| Crystal | Space group | System | Theory | Mean-field Néel temperature T_N from energy mapping [K] | Weiss temperature θ from a fit to spin-configuration energies [K] | Spin-wave bandwidth from exchange constants fitted to magnetic orderings [meV] | Spin-wave velocity vsw from exchange constants fitted to different magnetic orders [km/s] |
|---|---|---|---|---|---|---|---|
| Co₂O₅P | C2/c | transition: Néel | r2SCAN fit to orders | 886 | -360 | 164 | 35.7 |